{"formula": "planar-constrained hexagonal h-AlN with 8.33% of the cations replaced by Mg and 8.33% by Ti", "case": "epitaxially strained to the (0001) plane of the wurtzite phase at +1% biaxial strain, single Al40Mg4Ti4N48 SQS", "xc": "r2SCAN+rVV10", "mean Bader net atomic charge on aluminum [e]": 2.53, "mean Bader net atomic charge on magnesium [e]": 1.70, "mean Bader net atomic charge on titanium [e]": 2.05, "mean Bader net atomic charge on nitrogen [e]": -2.42}
{"formula": "Fe-doped wurtzite AlN with Fe on 8.33% of cation sites", "case": "zero stress, one Al44Fe4N48 special quasirandom structure (SQS)", "xc": "r2SCAN+rVV10", "mean Bader net atomic charge on aluminum [e]": 2.50, "mean Bader net atomic charge on iron [e]": 1.53, "mean Bader net atomic charge on nitrogen [e]": -2.42}
{"formula": "planar-constrained hexagonal h-AlN with 8.33% of the cations replaced by Sr and 8.33% by Hf", "case": "zero stress, one Al40Sr4Hf4N48 special quasirandom structure (SQS)", "xc": "r2SCAN+rVV10", "mean Bader net atomic charge on aluminum [e]": 2.51, "mean Bader net atomic charge on strontium [e]": 1.38, "mean Bader net atomic charge on hafnium [e]": 2.37, "mean Bader net atomic charge on nitrogen [e]": -2.40}